DFT results

| Crystal | Symmetry | System | Functional | Remark | In 3d core-level shift with respect to the site-averaged pristine bulk value [eV] |
|---|---|---|---|---|---|
| InGaZnO4 | P2/m | interstitial Ga, Ga and Zn ordered in rows, charge +1, on the In site with 6 O at 2.15 to 2.21 Å, atom: In with 4 O at 2.10 to 2.17 Å, 3 Ga at 2.39 to 2.96 Å and 1 Zn at 2.94 Å, part of the defect | PBEsol ΔSCF on r2SCAN geometries | such values missed their lab check, which had only other elements; metastable, as the same atoms form a lower defect | -0.04 |